DFT results

With rVV10, we obtain for Co2CrGa2Ir2Zn (space group P4mm) a DOS near E_F (about ±0.2 eV) of 0.517 states/eV per atom, a spin polarization around the Fermi energy of 48.52 % and a largest local spin magnetic moment μ_spin of 1.908 μ_B.
Calculations on AgAuIn2Ni (space group P3m1) with HSE06 yield a DOS near E_F (about ±0.2 eV) of 0.339 states/eV per atom.
Calculations on B2Co3Hf (space group P6/mmm) with r2SCAN yield a DOS near E_F (about ±0.2 eV) of 0.402 states/eV per atom.
Calculations on HfPd2Se6 (space group C2/m) (at the lattice parameters of PtPd2Se6) with r²SCAN-L yield a DOS near E_F (about ±0.2 eV) of 0.369 states/eV per atom.